Li$_{3}$RuO$_{4}$ (space group No. 13), neutral point defect V$_{Li}$ (site 2 of 3), 32-atom host supercell; DFT-r2SCAN; total spin moment m$_{s}$ of the cell: 1 μ_B; maximum local spin moment: 1.618 μ_B
GeBi2Se4 (space group R3m); GW (G0W0 from r2SCAN); calculated E$_{g}$: 0.44 eV